Computed values

InGaSn2S5 (Cmc21) was studied in r2SCAN+rVV10, where its band gap pressure coefficient equals -144 meV/GPa, its calculated band gap volume deformation potential equals 4.23 eV, its calculated hydrostatic deformation potential of the lowest direct gap (dE/d ln V) equals 4.19 eV and its modulus of hydrostatic compression equals 29.3 GPa.
Within r²SCAN, Na4NpTa3N8 (R-3m) is found to have a Np-site μ_spin magnitude (incl. SOC) of 1.54 Bohr magnetons and a total spin magnetization with SOC of 1.87 μB per formula unit.
Within r2SCAN+rVV10, CsCuPSe3 (P21/c) is found to have an electron effective mass m_e* along the b direction of 0.56 m0, an electron effective mass m_e* at 6° to [10−1] of 0.67 m0 and an electron effective mass m_e* at 10° to [101] of 0.98 m0.
Within r2SCAN+U, Bi2CuPtO6 (P21/c) is found to have a calculated minimum direct energy gap of 0.73 eV and a bandgap calculated with spin–orbit coupling (SOC) of 0.64 eV.